At the N12 level, the (100) surface of Rb2CuTaS4 (space group Fddd) (6.9 Å film) shows a theoretical VBM–CBM gap of 0.00 eV.
At the SevenNet-0 (machine-learned potential) level, a (10$\bar{1}$1)-oriented ReSc$_6$O$_{12}$ surface (space group R$\bar{3}$) (11.7-Å-thick slab) shows a surface energy σ of 1.16 J/m².
At the r2SCAN meta-GGA level, a (10$\bar{1}$0)-oriented Sn$_3$Pd$_2$RuMg$_3$ surface (space group P$\bar{6}$2m) (19.7-Å-thick slab) (remark: doubtful) shows a near-Fermi-level density of states (DOS, window half-width ≈ 0.2 eV) of 0.454 states/eV per atom.
At the DFT (PBEsol) level, Ba2CoSi2O7 (space group P-421m) shows a maximum local spin moment of 2.446 μ_B.